{"formula": "Cd3S2Se", "sg": "P3m1", "case": "+1.5% biaxial strain in the (0001) plane, other dimensions held", "xc": "DFT-PBE", "remark": "doubtful", "ΔE vs. the undeformed cell [meV atom⁻¹]": 3.858}
{"formula": "Cd3F2Br2Cl2", "sg": "Fmmm", "case": "under uniaxial strain of +0.5% in the [001] direction", "xc": "DFT-PBE", "ΔE vs. the undeformed cell [meV atom⁻¹]": 0.038, "uniaxial stress σ (positive in tension) [GPa]": 0.147}
{"formula": "RuCuAl4", "sg": "P21/m", "case": "+3% uniaxial strain along [001]", "xc": "PET-MAD-S 1.6 (machine-learned potential)", "ΔE vs. the undeformed cell [meV atom⁻¹]": 6.319, "uniaxial stress σ (positive in tension) [GPa]": 4.335}
{"formula": "SnGePb6", "sg": "P-42m", "case": "biaxial ε_∥ = -0.75%, (001) plane", "xc": "PET-MAD-S 1.6 (machine-learned potential)", "ΔE vs. the undeformed cell [meV atom⁻¹]": 0.575, "average in-plane stress (tensile positive) [GPa]": -0.314}
{"formula": "InPS4", "sg": "I-4", "case": "+1.5% biaxial strain in the (100) plane, other dimensions held", "xc": "DFT-r2SCAN", "ΔE vs. the undeformed cell [meV atom⁻¹]": 1.918, "average in-plane stress (tensile positive) [GPa]": 0.789}
{"formula": "Cd4HgS5 (cadmium mercury sulfide)", "sg": "Imm2", "case": "biaxial ε_∥ = +2%, (001) plane", "xc": "PET-MAD-S 1.6+D3(BJ) (machine-learned potential)", "ΔE vs. the undeformed cell [meV atom⁻¹]": 2.008, "average in-plane stress (tensile positive) [GPa]": 0.636}
{"formula": "SnSi2CGe2", "sg": "Imm2", "case": "[001], [100] shear strain component = +4.5%", "xc": "SevenNet-l3i5 (machine-learned potential)", "remark": "doubtful: it relaxed to a cell whose proportions differ from the given one's by over 8%", "ΔE vs. the undeformed cell [meV atom⁻¹]": 4.443, "shear stress [GPa]": 1.578}
{"formula": "InGaPAs", "sg": "P3m1", "case": "[1-100], [11-20] shear strain component = +3.6%", "xc": "DFT (LDA)", "ΔE vs. the undeformed cell [meV atom⁻¹]": 3.290, "shear stress [GPa]": 1.275}
{"formula": "K2Zn6O7 (potassium zinc oxide)", "sg": "P42/mnm", "case": "under biaxial strain of -2.4% in the (001) plane, other dimensions fixed", "xc": "MACE-MPA-0 (machine-learned potential)", "ΔE vs. the undeformed cell [meV atom⁻¹]": 9.542, "average in-plane stress (tensile positive) [GPa]": -4.921}
{"formula": "delta-MoN", "sg": "P63mc", "case": "biaxial ε_∥ = -1.5%, (0001) plane", "xc": "PET-OMAD-S (machine-learned potential)", "ΔE vs. the undeformed cell [meV atom⁻¹]": 7.520, "average in-plane stress (tensile positive) [GPa]": -8.445}
{"formula": "CrMnO4 (chromium manganese oxide)", "sg": "Cmmm", "case": "under uniaxial strain of -1.5% in the [100] direction", "xc": "PET-OMat-S (machine-learned potential)", "ΔE vs. the undeformed cell [meV atom⁻¹]": 2.747, "uniaxial stress σ (positive in tension) [GPa]": -6.057}
{"formula": "SnGe (tin germanide)", "sg": "F-43m", "case": "biaxial ε_∥ = +3%, (001) plane", "xc": "PET-OMAD-S (machine-learned potential)", "ΔE vs. the undeformed cell [meV atom⁻¹]": 10.36, "average in-plane stress (tensile positive) [GPa]": 1.917}